First-principles data

Compound & Symmetry & System & Functional & Average volume per atom [Å^3/atom] \\
\hline
Fe2CoPd & P4/mmm, tetragonal & - & PET-OMat-S (machine-learned potential) & 13 \\
ordered Ge1.5Sn1.5N4 & P-6, hexagonal & - & PET-OMAD-S+D3(BJ) (machine-learned potential) & 14 \\
MgPb & Pmma, orthorhombic & under uniaxial strain of -1% in the [010] direction & DFT-PBE & 27 \\
Mg5HgO6 & P2/m, monoclinic & - & MACE-MPA-0 (machine-learned potential) & 11 \\